Simulation summary

Task: estimate the r2SCAN result for Rh on Al's site in zinc-blende AlP (space group F-43m).
Answer: nearest-neighbor Rh-P distance (charge state +2) 2.30 Å, rhodium displacement from the lattice site in the +2 charge state 0.05 Å, nearest-neighbor Rh-P distance (charge state +1) 2.31 Å and rhodium displacement from the lattice site in the +1 charge state 0.05 Å